DFT results

compound & symmetry & case & theory & result \\
\hline
KNa$_2$AsS$_4$ & I$\bar{4}$2m & - & HSEsol & magnetic moment 0.00 μB/atom \\
FeNbS3 & P21/m & - & r²SCAN+rVV10 & volume 19.4 Å³/atom \\
ScMgSi & I4/mmm & - & r2SCAN & volume 19.2 Å³/atom \\
LiAg3VO4 & C2/m & - & HSE06 & calculated band gap 1.94 eV \\
Rb3Mn2Pd2F12 & Cm & element: Pd & PBEsol+U+V (U and V by linear response) & largest moment of an atom by PBEsol+U+V 4.15 μB \\
Cr5As3 & Pnma & compare: mixture & PBEsol & volume in PBEsol 12.84 Å³ per atom; formation energy in PBEsol -0.066 eV per atom; largest moment on an atom in PBEsol 1.77 μB \\
pyrite-type MgSe$_2$ & Pa$\bar{3}$ & - & PBE & volume 23.1 Å³/atom \\
K$_2$InIO$_6$ & Fm$\bar{3}$m & - & PBE & density 5.02 g/cm³; energy above competing phases 90 meV/atom; cohesive energy 3.44 eV/atom; states at Fermi level 0.18 per eV per atom \\